C20H10N2 (P-1) by r²SCAN+D3(BJ) => lowest optical phonon at the zone centre (negative if imaginary) 36.54 cm⁻¹